Simulation summary

Pca21 ZrO₂(001) capacitor with SrO-terminated SrVO₃(001) electrodes under short-circuit boundary conditions, 8 cation planes thick, cubic perovskite SrVO3 strained to fit the film, abrupt single-domain model, polarization counted from cubic fluorite, at the interface that the polarization points toward by r²SCAN+rVV10 (remark: not checked against measurements; the electrode is strained by up to 6.3%) => 2D density of Zr(film)···Sr(electrode) close contacts 30.0 per nm², closest Zr(film)···Sr(electrode) contact 3.56 Å, average Zr–Sr contact length (Zr in the film, Sr in the electrode) 3.66 Å